| compound | space group | system | functional | remark | result |
|---|---|---|---|---|---|
| orthorhombic SnHg2Se2Te | No. 44 | - | DFT (PBEsol) | - | density of electronic states g(E) within roughly 0.2 eV on either side of the Fermi level 0.303 states/eV per atom |
| hexagonal tantalum ditelluride | No. 194 | - | DFT (PBEsol) | - | density of electronic states g(E) within roughly 0.2 eV on either side of the Fermi level 0.931 states/eV per atom |
| tetragonal TiZr2HfN4 | No. 99 | - | LAK | - | density of electronic states g(E) within roughly 0.2 eV on either side of the Fermi level 0.367 states/eV per atom |
| PbSnO2S | Amm2 | - | DFT (PBE) | doubtful | density of electronic states g(E) within roughly 0.2 eV on either side of the Fermi level 0.077 states/eV per atom |
| WNbS4 | - | sheet | WC | - | density of electronic states g(E) within roughly 0.2 eV on either side of the Fermi level 0.448 states/eV per atom |
| trigonal TaWTiC3 | No. 156 | -1.5% biaxial strain in the (0001) plane, other dimensions held | DFT-LDA | - | density of electronic states g(E) within roughly 0.2 eV on either side of the Fermi level 0.334 states/eV per atom |
| trigonal SiAs2CSe5 | No. 156 | - | r2SCAN+rVV10 | doubtful | density of electronic states g(E) within roughly 0.2 eV on either side of the Fermi level 0.234 states/eV per atom |
| orthorhombic Co3Ag | No. 47 | - | DFT-LDA | - | density of electronic states g(E) within roughly 0.2 eV on either side of the Fermi level 1.091 states/eV per atom; Fermi-surface average of v_F 2.801 10⁵ m/s; spin polarisation in the vicinity of the Fermi level -71.84 %; maximum atom-resolved spin moment 1.700 μ_B |
| trigonal HgSrBaAs2 | No. 156 | +1.5% uniaxial strain along [1-100] | DFT (PBE) | doubtful | density of electronic states g(E) within roughly 0.2 eV on either side of the Fermi level 0.103 states/eV per atom |
| tetragonal Al2CaSrO6 | No. 123 | at 9 GPa | SCAN | - | density of electronic states g(E) within roughly 0.2 eV on either side of the Fermi level 0.599 states/eV per atom |
| Mn2FeNi3 | Pmmm | -3% uniaxial strain along [100], other dimensions held | vdW-DF-cx | - | density of electronic states g(E) within roughly 0.2 eV on either side of the Fermi level 1.263 states/eV per atom; spin polarisation in the vicinity of the Fermi level 18.57 %; maximum atom-resolved spin moment 2.288 μ_B |
| TaSe4 | P4/mcc | - | DFT (PBE) | doubtful | density of electronic states g(E) within roughly 0.2 eV on either side of the Fermi level 0.285 states/eV per atom |